Computed values

compound, symmetry, system, functional, remark, surface formation energy [J m⁻²]
SrMg₂Pt(11-20) surface, "R3m, no. 160", thickness t = 13.8 Å, HISS, doubtful: it includes the strain energy of another functional's geometry, 0.7
NiSe₂(110) surface, "I4₁/amd, no. 141", thickness t = 9.7 Å, r2SCAN, -, 0.4
Bi₅Sb₇(010) surface, "Cm, no. 8", thickness t = 19.9 Å, PBEsol+D3(BJ), doubtful: it includes the strain energy of another functional's geometry, 0.8
Ru₃PtNi₂(100) surface, "Pmma, no. 51", thickness t = 5.6 Å, SOGGA, doubtful: it includes the strain energy of another functional's geometry, 3.0
HfTiCu(110) surface, "I4mm, no. 107", thickness t = 4.3 Å, r2SCAN+D3(BJ)+SOC, doubtful: it includes the strain energy of another functional's geometry, 2.3
HgZn₃SSe₃(010) surface, "Cm, no. 8", thickness t = 8.0 Å, r2SCAN, -, 0.3
HfTa₅Mo₄(110) surface, "P4/mmm, no. 123", thickness t = 6.8 Å, SevenNet-l3i5 (machine-learned potential), -, 2.1
CdCN₂(110) surface, "I-42d, no. 122", thickness t = 3.4 Å, PBEsol, -, 0.3
TaNbVW(110) surface, "F-43m, no. 216", thickness t = 11.2 Å, r2SCAN+SOC, -, 2.7
Zr₈CN₂(001) surface, "C2/m, no. 12", thickness t = 9.7 Å, SOGGA, doubtful: it includes the strain energy of another functional's geometry, 1.7
HfAuAg, P4/nmm, "(100) surface, 10.3 Å film", HISS+SOC, doubtful: it includes the strain energy of another functional's geometry, 1.7
ilmenite-type ZnTiO₃(10-11) surface, "R-3, no. 148", thickness t = 12.5 Å, HSE06, -, 1.1